First-principles data

Formula; Space group; Case; experiment; Theory; Remark; Result
orthorhombic Ir3CoTi4La2; Amm2; -; -; r²SCAN; -; average bond length from Co to its 5 closest atoms 2.478 angstrom
tetragonal sodium gallate; I-42d; -; -; GGA-PBEsol; -; calculated bandgap energy 2.75 eV
rhombohedral Lu4Ba3O9; R3; +0.75% [1-100] uniaxial strain; -; GGA-PBEsol; -; "ΔE vs. the undeformed cell 0.444 meV/atom; stress along the uniaxial loading direction (positive for tension) 1.200 GPa"
orthorhombic Ni2HfSc; Cmmm; -; -; PBEsol+DMFT; -; "largest long-lived d-shell local moment in the paramagnetic state 0.075 μB; largest instantaneous d-shell magnetic moment 1.034 μB; quasiparticle mass enhancement 1/Z 1.166"
rhombohedral zinc oxide; R3m; -; ZnO (wurtzite, P63mc): band gap = 3.37 eV (bulk); HSE; -; calculated smallest valence-to-conduction band gap at the same k-point 2.452 eV
monoclinic ordered BBr0.5I2.5; Pm; -; -; HSE06+D3; -; "unit cell dimension a 7.139 angstrom; cell parameter along the b axis 7.670 angstrom; cell length c 7.176 angstrom; mass density 3.581 g cm⁻³; mean NN distance 2.057 angstrom; lattice angle β of the conventional cell 119.7 degrees"
tetragonal VGeSi; I4mm; keeping the WGeSi lattice; -; LDA; -; "DOS within ~0.2 eV of EF 0.442 states/eV per atom; Fermi velocity averaged over the Fermi surface 4.772 10⁵ m/s"
tetragonal Cu4W; I4/mmm; -; -; r²SCAN; -; cell volume per atom 12.4 Å^3/atom
orthorhombic AgCuHf2; Cmm2; -; -; r²SCAN+rVV10+SOC; -; DOS within ~0.4 eV of EF 0.498 states/eV per atom
tetragonal Mn2BaSbAs; I4mm; -; -; M06-SX; not the ground state; magnetization M 1.81 μB/atom
monoclinic SnVS3Se; Pm; -; -; rVV10; -; magnetization M 0.12 μB/atom
tetragonal InZrY2O; P4/mmm; -; -; mBEEF; -; formation energy -1.43 eV atom⁻¹